First-principles data

We ran BEEF-vdW on rev-vdW-DF2 geometries on an ordered monolayer of the thiol C11H24S (R-SH → RS* + ½ H2, R = undecyl) on pristine (111) facet of Ni (3.85 molecules per nm², 1 per cell) (remark: not checked against measurements; uncertain by about 0.2 μB) and found that its change in the ferromagnetic slab's spin moment on coating is -0.4 μB per molecule.
When an ordered monolayer of the thiol C18H38S (R-SH → RS* + ½ H2, R = octadecyl) on pristine (0001) facet of Co (5.44 molecules per nm², 2 per cell) is calculated with r2SCAN+rVV10 on rev-vdW-DF2 geometries (remark: not checked against measurements; uncertain by about 0.2 μB), the change in the ferromagnetic slab's spin moment on coating is 0.0 μB per molecule.